Computed values

CH$_{3}$C(C)CH_ads on iridium (111) by r2SCAN+rVV10//rev-vdW-DF2 (remark: the same calculation in rev-vdW-DF2 missed its lab check) -> energy of formation from CH$_{4}$(g) and H$_{2}$(g) 3.47 eV
chlorine incorporated in place of oxygen in an amorphous Ga-Zn-O network (Ga-to-Zn ratio of 1 to 5), O site, originally CN = 3 with r(O–Ga) = 1.80, 1.82 Å and r(O–Zn) = 1.96 Å, E$_{C}$ − E$_{F}$ = 0, w.r.t. ½Cl$_{2}$ and ½O$_{2}$ by DD-PBE0 (remark: a learned potential made the glass; not checked against measurements; one site in one model) -> energy of formation for charge state +1 3.56 eV